Computed values

Cs$_{2}$GeTe$_{2}$S (space group C2/m, No. 12) | r²SCAN+rVV10 | Cs 5p orbital occupancy per atom 6.0 | barycentre of the filled part of the Cs 5p band referenced to the valence band edge E$_{v}$ -8.17 eV | Ge 4s orbital occupancy per atom 1.3 | barycentre of the filled part of the Ge 4s band referenced to the valence band edge E$_{v}$ -9.27 eV | Ge 4p orbital occupancy per atom 2.3 | Te 5s orbital occupancy per atom 1.8
ZrNbTe4 (space group C2/m) | r²SCAN+rVV10 | Te 5p orbital occupancy per atom 4.2 | occupied Te 5p band center relative to the Fermi level -2.99 eV
La$_{4}$N$_{2}$Te$_{3}$ (space group C2/c, No. 15) | r²SCAN+rVV10 | Te 5s orbital occupancy per atom 1.7 | barycentre of the filled part of the Te 5s band referenced to the valence band edge E$_{v}$ -10.03 eV | Te 5p orbital occupancy per atom 4.6 | barycentre of the filled part of the Te 5p band referenced to the valence band edge E$_{v}$ -1.68 eV
KBaIrH6 (space group F-43m) | r2SCAN meta-GGA | K 3p orbital occupancy per atom 6.0 | barycentre of the filled part of the K 3p band referenced to the valence band edge E$_{v}$ -12.26 eV | Ba 5p orbital occupancy per atom 6.0 | barycentre of the filled part of the Ba 5p band referenced to the valence band edge E$_{v}$ -11.43 eV | Ir 5d orbital occupancy per atom 8.1 | barycentre of the filled part of the Ir 5d band referenced to the valence band edge E$_{v}$ -1.02 eV
Pb2AcPaSe6 (space group R3) | r²SCAN+rVV10 | Pb 6s orbital occupancy per atom 1.9 | barycentre of the filled part of the Pb 6s band referenced to the valence band edge E$_{v}$ -6.80 eV | Pb 6p orbital occupancy per atom 1.5 | Ac 6d orbital occupancy per atom 1.7 | Ac 5f orbital occupancy per atom 0.5 | barycentre of the filled part of the Ac 5f band referenced to the valence band edge E$_{v}$ -2.62 eV
Cs3CeAc3Se8 (space group R-3m) | r²SCAN+rVV10 | Ac 5f orbital occupancy per atom 0.4 | barycentre of the filled part of the Ac 5f band referenced to the valence band edge E$_{v}$ -1.80 eV | Se 4p orbital occupancy per atom 4.7 | barycentre of the filled part of the Se 4p band referenced to the valence band edge E$_{v}$ -0.95 eV
Mn2Sb3 (space group R-3c) | r2SCAN meta-GGA | Mn 3d orbital occupancy per atom 5.6 | occupied Mn 3d band center relative to the Fermi level -3.15 eV | Sb 5s orbital occupancy per atom 1.8 | occupied Sb 5s band center relative to the Fermi level -9.42 eV | Sb 5p orbital occupancy per atom 3.6 | occupied Sb 5p band center relative to the Fermi level -2.90 eV
NbB$_{3}$ (space group C2/c, No. 15) | r2SCAN meta-GGA | Nb 4d orbital occupancy per atom 4.1 | occupied Nb 4d band center relative to the Fermi level -4.28 eV | B 2p orbital occupancy per atom 2.4 | occupied B 2p band center relative to the Fermi level -6.10 eV
BaIn2Sn2 (space group I4/mmm) | r2SCAN meta-GGA | Sn 5s orbital occupancy per atom 1.5 | occupied Sn 5s band center relative to the Fermi level -7.13 eV | Sn 5p orbital occupancy per atom 2.8 | occupied Sn 5p band center relative to the Fermi level -2.79 eV
Ac$_{3}$PdO$_{6}$ (space group P$\bar{1}$, No. 2) | r2SCAN meta-GGA | O 2p orbital occupancy per atom 4.7 | barycentre of the filled part of the O 2p band referenced to the valence band edge E$_{v}$ -2.01 eV
La$_{5}$Ga$_{2}$Al (space group I4/mcm, No. 140) | r2SCAN meta-GGA | La 5d orbital occupancy per atom 2.1 | occupied La 5d band center relative to the Fermi level -1.32 eV | La 4f orbital occupancy per atom 0.1 | occupied La 4f band center relative to the Fermi level -0.83 eV | Ga 4s orbital occupancy per atom 1.1 | occupied Ga 4s band center relative to the Fermi level -5.89 eV
Ag$_{3}$Mg$_{2}$SbO$_{6}$ (space group P3$_{1}$12, No. 151) | r2SCAN meta-GGA | O 2p orbital occupancy per atom 5.2 | barycentre of the filled part of the O 2p band referenced to the valence band edge E$_{v}$ -3.33 eV
Hf3Rh4Cu (space group Pmmm) | r2SCAN meta-GGA | Hf 5d orbital occupancy per atom 2.8 | occupied Hf 5d band center relative to the Fermi level -3.44 eV | Rh 4d orbital occupancy per atom 8.3 | occupied Rh 4d band center relative to the Fermi level -3.22 eV | Cu 3d orbital occupancy per atom 9.7 | occupied Cu 3d band center relative to the Fermi level -3.08 eV
Sr$_{4}$GaMoO$_{8}$ (space group Cmmm, No. 65) | r²SCAN+U | Ga 4s orbital occupancy per atom 0.5 | barycentre of the filled part of the Ga 4s band referenced to the valence band edge E$_{v}$ -7.39 eV | Ga 4p orbital occupancy per atom 0.7 | barycentre of the filled part of the Ga 4p band referenced to the valence band edge E$_{v}$ -5.10 eV | Mo 4d orbital occupancy per atom 3.5 | barycentre of the filled part of the Mo 4d band referenced to the valence band edge E$_{v}$ -5.09 eV
YbGa$_{2}$Al$_{2}$ (space group I4/mmm, No. 139) | r2SCAN meta-GGA | Ga 4p orbital occupancy per atom 2.4 | occupied Ga 4p band center relative to the Fermi level -3.63 eV | Al 3p orbital occupancy per atom 2.0 | occupied Al 3p band center relative to the Fermi level -4.36 eV
Y3Au2Al3 (space group P-62m) | r2SCAN meta-GGA | Y 4d orbital occupancy per atom 2.1 | occupied Y 4d band center relative to the Fermi level -2.42 eV | Au 5d orbital occupancy per atom 9.5 | occupied Au 5d band center relative to the Fermi level -5.44 eV | Al 3p orbital occupancy per atom 2.3 | occupied Al 3p band center relative to the Fermi level -2.36 eV